Calculated properties

Formula  Functional  Remark  Result
C2/m Y2Si2O7(110) on R-3m YOF(0001)  r2SCAN+rVV10  -  ideal work of separation (W_sep) 1.16 J m-2; minimum distance across the interface d_min 2.18 Å; interface dipole barrier -0.07 eV
hexagonal ZnO(11-20)/orthorhombic ZrO2(210) interface  r2SCAN+rVV10  -  ideal work of separation (W_sep) 1.50 J m-2; minimum distance across the interface d_min 1.96 Å; interface dipole barrier 0.28 eV
trigonal La2O3(0001)/hexagonal Si3N4(0001) interface  r2SCAN+rVV10  -  ideal work of separation (W_sep) 3.20 J m-2; minimum distance across the interface d_min 1.68 Å; interface dipole barrier -2.21 eV
hexagonal InGaO3(10-10)/hexagonal YSF(0001) interface  r2SCAN+rVV10  -  ideal work of separation (W_sep) 1.08 J m-2; minimum distance across the interface d_min 1.84 Å; interface dipole barrier -1.79 eV
hexagonal Mg(10-11)/cubic NiO(100) interface  r2SCAN+rVV10  this method failed a lab check: work of separation  ideal work of separation (W_sep) 2.02 J m-2
P63mc GaN(11-20) on P42/mbc SeO2(100)  r2SCAN+rVV10  -  ideal work of separation (W_sep) 0.69 J m-2; minimum distance across the interface d_min 1.83 Å; interface dipole barrier -0.12 eV
tetragonal AlInAs2(112) [zincblende (110)]/tetragonal AlInP2(112) [zincblende (110)] interface, fit 2  r2SCAN+rVV10  -  ideal work of adhesion 1.83 J m-2; closest atomic contact across the interface 2.38 Å; interface dipole potential step -0.05 eV
hexagonal CdBr2(0001) [4H polytype]/cubic BN(110) interface  r2SCAN+rVV10  -  ideal work of separation (W_sep) 0.31 J m-2; minimum distance across the interface d_min 3.24 Å; interface dipole barrier -0.17 eV